Calculated properties

monoclinic ZrO2 in P21/c, Ca on Zr's site next to a vacancy of O, charge -2, on the O site with 3 Zr at 2.05 to 2.16 Å
functional: r2SCAN
remark: the vacancy's electrons may be shared out unevenly
O Bader charge (one atom, 3.1 Å from the defect center): -1.33 e
O Bader charge (one atom, 3.3 Å from the defect center): -1.37 e
Zr Bader charge (one atom, 3.4 Å from the defect center): 2.64 e
2-atom average of the O net atomic charge (Bader) at 3.4 Å from the defect center: -1.35 e
O Bader charge (one atom, 3.5 Å from the defect center): -1.32 e
2-atom average of the O net atomic charge (Bader) at 3.6 Å from the defect center: -1.35 e